Q: What does HSE06+D3 give for La2CdSe4 (I-42d)?
A: The net magnetic moment μ is 0.00 μB/atom.

Task: estimate the r2SCAN meta-GGA result for MgSnAsP (I2_12_12_1).
Answer: formation enthalpy -0.41 eV/atom

Task: estimate the r²SCAN+rVV10 result for CsTaSe3 (cesium tantalum selenide) (Cmc2_1).
Answer: net magnetic moment μ 0.00 μB/atom

Q: What does r2SCAN meta-GGA give for the Sc-Hf-Ir compound ScHfIr8 (Amm2)?
A: The mass per unit volume is 19.47 g cm⁻³, the energy above the lowest-energy combination of other phases is 35 meV per atom, the cohesive energy is 7.33 eV/atom and the D(EF) is 0.74 per eV per atom.